Calculated properties

| Formula | Case | Theory | Remark | Result |
|---|---|---|---|---|
| dissociation of adsorbed cyclo[CH₂CHCHCHCHCH] into adsorbed C₆H₆ and H on the Ir(211) surface | - | rev-vdW-DF2 | not checked against measurements | energy change of the surface reaction, each species adsorbed on its own -0.47 eV |
| free-standing wurtzite (P6_3mc) GaN(101̄0) slab with 6 cation layers | 2×1 supercell, 5 H₂O adsorbed on each surface per 33 Å² cell | r²SCAN+rVV10 | not checked against measurements | average Bader charge of surface O_3c -1.30 e; average M–OH bond length for surface OH coordinated to 1 cation 1.81 Å; mean net Bader charge of OH attached to 1 cation at the surface -0.65 e; mean Bader charge of surface H₂O species with no bonded cation neighbors -0.02 e |
| a-InGaZnO₄ (cooling rate 270 K/ps) | Zn atom (bonded to 4 O; 3.83 Å from the defect) at an O vacancy holding one H (charge +1; as H on metal; the missing O was bonded to 2 In and 2 Ga; nearest metals Ga at 1.8 Å, In at 2.1 Å, Ga at 2.3 Å, In at 2.5 Å and In at 3.6 Å) | HSE06 on r²SCAN geometries | such values missed their lab check; a learned potential made the glass | zinc-67 quadrupolar coupling C_Q 17.5 MHz |
| 5-layer stack of WSe2 in AbA CaC BcB CaC AbA stacking | bottom-up stacking notation, uppercase anions | rev-vdW-DF2 | not checked against measurements | valence band edge Ev relative to the vacuum above the top surface -5.150 eV; conduction band edge Ec relative to the vacuum level on the upper side -4.090 eV |
| dissociative electron capture by gaseous MoCl₂(CO)₂ to give MoCl(CO)₂ + Cl⁻ | - | PBE0-D3(BJ)//ωB97X-D3(BJ) | not checked against measurements; a ground state's spin is unsure | minimum energy thermochemically required for the reaction at 0 K 0.50 eV |
| polar orthorhombic Hf₀.₅Zr₀.₅O₂ whose cation sites are 6.25% Gd and 3.12% Ce, with 1.56% of the O sites vacant to compensate | stress-free, single Zr₁₅Hf₁₄Gd₂CeO₆₃ special quasirandom structure, collective polarization reversal through the nonpolar tetragonal intermediate | HSE06 on r²SCAN+rVV10 geometries | 4f levels left out | calculated band-gap energy (at the transition state) 4.00 eV |
| amorphous InGaZnO_x (In/Ga/Zn molar ratio 5/1/3) | O atom (bonded to 3 In and 1 Zn; 3.21 Å from the defect) at an O vacancy holding one H (charge +1; as H on metal; the missing O was bonded to 2 In and 1 Zn; nearest metals In at 2.1 Å, In at 2.1 Å, Zn at 2.2 Å, In at 3.2 Å and Zn at 3.2 Å) | LAK on r²SCAN geometries | such values missed their lab check; a learned potential made the glass | ¹⁷O quadrupole coupling constant (C_Q) 3.15 MHz |
| the reaction CH3F* → CH3* + F* on Si-terminated tetragonal WSi2(112) | - | rev-vdW-DF2 | - | r(C···F) of the scissile bond in the transition structure 1.81 Å; magnitude of the TS imaginary frequency with the slab atoms held fixed 418 1/cm; transition-state net Bader charge of the adsorbate -0.37 e; ZPE(TS) − ZPE(reactant state) -0.08 eV |
| clean CoSi₂(111) surface with Si–Co–Si trilayer termination | surface Co atom (bonded to 7 Si, and to C of the adsorbate; 0.3 Å below the adsorbate-free surface's top heavy atom) beside reacted Mo(CO)6 (split into C5MoO5 (on Co and Si) and CO (on Co)), θ = 0.91 nm⁻² | PBEsol ΔSCF on r²SCAN+rVV10 geometries | its lab check passed, but had no case like this; other products may be lower | Co 2p3/2 core-level shift with respect to the substrate line 0.50 eV |
| β-gallium(III) oxide | substitutional Pd on the Ga site (Pd_Ga), most stable geometry for each charge state | HSE06 | the supercell may bias an open shell's anisotropy; not checked against measurements | defect level E(+1/0) − Ev, hydrostatic strain with ΔV/V₀ = -1.5% 2.464 eV; defect level E(+1/0) − Ev, hydrostatic strain with ΔV/V₀ = +1.5% 2.361 eV; Fermi level above EV at which the stable charge state changes between +1 and 0, with -2% biaxial strain in the (001) plane 2.525 eV; Fermi level above EV at which the stable charge state changes between +1 and 0, with +2% biaxial strain in the (001) plane 2.203 eV; (+1/0) charge transition level above the VBM at -1% strain under uniaxial stress along [100] 2.411 eV; (+1/0) charge transition level above the VBM at +1% strain under uniaxial stress along [100] 2.408 eV |
| aqueous Ge(OH)F₂-OGe(OH)₃ + HCl reaction (Ge–O cleavage, GeO₂ cluster model) | 3 more waters included explicitly, 1 mol dm⁻³ etchant with its components already associated, proceeds associatively | r²SCAN-D4/SMD//B3LYP-D4 | this method missed its lab check | ΔG‡ at 25 °C (maximum rise in G from the reactants or any prior minimum) 26.5 kJ/mol; log10 of the reaction rate per bond in 1/s from the Eyring equation at 25 °C with the preassociated etchant complex at 1 M 8.2 |
| H-terminated Si(001)-(2×1) except at the reaction site | reaction Si2H5* → SiH* + SiH4(g) (elimination from an adsorbed fragment; the group's SiH3 leaves with one of its own H atoms) at the two atoms of one dimer (Ge-Si2H5 and Ge-H), cell cross-section 2.36 nm² parallel to the surface | RPBE//r²SCAN+rVV10 | not checked against measurements | reaction energy to the separated products 1.71 eV; energy of reaction to the adsorbed products (desorption not included) 1.78 eV; desorption energy E_des (gaseous product) -0.07 eV |
| clean (100) surface of TiN | C atom (bonded to 2 C and O, and to Ti of the surface) of intact adsorbed acetylacetone (enol), θ = 0.86 nm⁻² | PBEsol ΔSCF on r²SCAN+rVV10 geometries | not checked against measurements | core-level C 1s binding-energy shift (relative to C bonded to O and 2 C in gaseous Hacac, 1.31, 1.38 and 1.49 Å from its heavy neighbours, after adding the adsorbate-free surface's work function) -4.59 eV |
| amorphous HfO₂ (6.7 F nm⁻²) | reaction Hf(OCH3)2* + F* + CH3OH(g) → Hf(OCH3)3* + HF(g) at a top Hf atom (originally bonded to 5 F and 1 O), simulation cell with a 1.19 nm² cross-section parallel to the surface | ωB97M-V//r²SCAN+rVV10 | not checked against measurements; one patch of a glass that a learned potential made; the surface is metastable, as it has a lower form | reaction energy ΔE for taking up the ligand 0.34 eV |
| tetragonal magnesium fluoride | Cl interstitial (Clᵢ), μi = μi(pure element) for every species | HSE06 | a lower state may be missing; the guest may have taken a host atom's site; not checked against measurements | E_f(q = +3, EF = E_VBM) 0.21 eV; E_f(q = +2, EF = E_VBM) 0.52 eV |
| Co (0001), bare | reaction Hf(NMe2)4 → C8H23HfN4* + H* (by C-H scission; Hf(NMe2)4 = tetrakis(dimethylamido)hafnium) at a full inhibitor layer of (dimethylamino)trimethylsilane (bound by SiMe3(NMe2) → SiC5H14N* + ½ H2; 2.0 per nm²), cell footprint 1.47 nm² | r²SCAN+rVV10 | an unconfirmed saddle; the inhibitors move aside, over an unknown barrier | reacting C-H distance at the transition state 1.75 Å; reacting H-Co distance at the transition state 1.62 Å; reacting C-Co distance at the transition state 2.31 Å |